Computed values

A surface Ga atom (bonded to 3 O, and to F of the adsorbate; 1.5 Å below the adsorbate-free surface's top heavy atom) beside reacted NF3 (split into FNO (with O from the slab, with no bond to the surface), F (on Ga and Zn) and F (on Ga)) on a-InGaZnO$_4$ with OH coverage of 6.9 nm⁻² (adsorbate coverage of 0.86 per nm²) was studied in r²SCAN ΔSCF on r²SCAN+rVV10 geometries (remark: its lab check passed, but had no case like this; one small patch, and a learned potential made the glass; the surface is metastable, as it has a lower form; other products may be lower), where its ΔBE(Ga 2p3/2) vs. the substrate peak equals 0.77 eV, its initial-state component of the Ga 2p3/2 binding energy shift with respect to the substrate line equals 0.20 eV and its final-state term of ΔE$_B$(Ga 2p3/2) relative to the substrate peak equals 0.57 eV.